Calculated properties

compound & space group & system & theory & remark & result \\
\hline
Si & - & divacancy (V2) ($\mathrm{V_{Si}}$–$\mathrm{V_{Si}}$), charge +1, spin 1/2, about C2h symmetry, nucleus: Si with 4 Si at 2.34 to 2.38 Å, 3.86 Å from the atom with the most spin, mean of 4 alike & r2SCAN on HSE06 geometries & the ground state is unsure; not the lowest state that a search found & site spin magnetisation (Voronoi-cell integration) 0.016 electrons \\
beta-Si$_{3}$N$_{4}$ & No. 176 & Zn incorporated on the Si sublattice ($\mathrm{Zn_{Si}}$), charge -1, spin 1/2, about Cs symmetry, nucleus: Si with 4 N at 1.73 to 1.74 Å, 3.34 Å from the atom with the most spin, mean of 2 alike & HSE06 & - & site spin magnetisation (Voronoi-cell integration) 0.000 electrons; d contribution to the site's PAW-sphere spin magnetisation 0.001 electrons \\
4H-SiC & P63mc & W on Si's site, 4H polytype, charge +1, spin 1/2, on the quasi-cubic site of Si, about Cs symmetry, nucleus: Si with 4 C at 1.87 to 1.90 Å, 3.14 Å from the atom with the most spin, mean of 2 alike & PBEsol on HSE06 geometries & - & site spin magnetisation (Voronoi-cell integration) 0.010 electrons \\
m-HfO$_{2}$ & - & F–N complex ($\mathrm{F_{O}}$–$\mathrm{N_{O}}$), charge -1, spin 1/2, on the O site with 4 Hf at a mean 2.20 Å and the O site with 3 Hf at a mean 2.08 Å, about C1 symmetry, nucleus: Hf with 6 O at 2.07 to 2.28 Å and 1 F at 2.17 Å, with the most spin & r2SCAN on HSE06 geometries & - & site spin magnetisation (Voronoi-cell integration) 0.258 electrons \\
alpha-quartz SiO$_{2}$ & No. 154 & Fe interstitial ($\mathrm{Fe_{i}}$), charge +1, spin 3/2, about C2 symmetry, nucleus: Si with 4 O at 1.59 to 1.64 Å, 2.73 Å from the atom with the most spin & HSE06 & - & site spin magnetisation (Voronoi-cell integration) -0.001 electrons; spin-up minus spin-down s occupation in the atom's PAW sphere -0.001 electrons; d contribution to the site's PAW-sphere spin magnetisation -0.001 electrons \\
Si2N2O & Cmc21 & N on O's site next to interstitial H, charge +1, spin 1/2, about Cs symmetry, nucleus: Si with 4 N at 1.70 to 1.78 Å, 1.78 Å from the atom with the most spin, mean of 2 alike & DD-PBE0 on HSE06 geometries & - & site spin magnetisation (Voronoi-cell integration) -0.015 electrons \\
rutile TiO$_{2}$ & - & Cu incorporated on the Ti sublattice ($\mathrm{Cu_{Ti}}$), charge -1, spin 1, about D2h symmetry, nucleus: Ti with 6 O at 1.90 to 1.99 Å, 2.92 Å from the atom with the most spin, mean of 2 alike & HSE06 & - & site spin magnetisation (Voronoi-cell integration) -0.008 electrons; spin-up minus spin-down s occupation in the atom's PAW sphere -0.001 electrons; d contribution to the site's PAW-sphere spin magnetisation -0.009 electrons \\
GaAs & - & Ga vacancy ($\mathrm{V_{Ga}}$), charge 0, spin 3/2, about C3v symmetry, nucleus: Ga with 4 As at 2.45 to 2.46 Å, 6.19 Å from the atom with the most spin, mean of 3 alike & r2SCAN on HSE06 geometries & - & site spin magnetisation (Voronoi-cell integration) 0.011 electrons \\